Calculated properties

polar orthorhombic (Pca21) ZrO2 with Sc on 6.25% of the cation sites and compensating vacancies on 1.56% of the O sites ((111) film at -2% biaxial strain, one quasi-random Zr30Sc2O63 cell, uniform polarization reversal with oxygen crossing the cation planes, through Pbcm) was studied in r²SCAN+rVV10 (remark: this method missed its lab check; real films switch at far lower fields), where its intrinsic coercive field from the path's steepest slope (forward) equals 13.8 MV/cm and its intrinsic coercive field from the path's steepest slope (backward) equals 13.1 MV/cm.